Simulation summary

Experiment gives CuGaS2 (I-42d) an electron mass of 0.13 m_e (phase-shift-difference). When copper thiogallate (P63/mmc, no. 194) is calculated with PBEsol, the electron band mass is 0.29 m₀.